First-principles data

| Formula | System | Theory | Remark | Lasting change in total energy on going from the undisturbed target and free incident particle to the relaxed target plus any departed particles at rest [eV] |
|---|---|---|---|---|
| p(2×2)-reconstructed Si(100) (initially bare, buckled dimers) after an uptake of 13.5 F atoms nm⁻² | one impact of a neutral 25 eV Ne atom, incident at 0° to the surface normal, trajectory 0.72 Å from F (height 1.0 Å above the top) and 1.81 Å from Si (depth 0.2 Å below the top), 0 K slab | PBEsol on r2SCAN geometries | not checked against measurements; one trajectory, not a mean; too near zero to tell its sign | -0.09 |